Simulation summary

NiVO3 (R-3) by HSE06 hybrid DFT -> calculated electronic band gap 2.60 eV
Ta4Os2Ge3 (Ima2) by r2SCAN meta-GGA -> density 15.44 g cm⁻³, E_coh per atom 6.96 eV per atom, DOS at EF 0.21 per eV per atom
half-Heusler LiMgBi by HSE06 hybrid DFT -> calculated Eg (direct) 0.74 eV [observed: band gap 0.4 eV (antifluorite type)]
LaCuS2 (P2_1/c) by HSE06 hybrid DFT -> calculated electronic band gap 2.19 eV
NaVSe2 (R-3m) by r²SCAN+rVV10 -> atomic volume 20.6 Å3/atom
LiBaPO4 (lithium barium phosphate) (P31c) by r2SCAN meta-GGA -> atomic volume 14.1 Å3/atom
LaSI (lanthanum sulfide iodide) (R-3m) by r2SCAN meta-GGA -> atomic volume 36.7 Å3/atom
Pb2Pt5O12 (R-3) by r²SCAN+rVV10 -> atomic volume 15.1 Å3/atom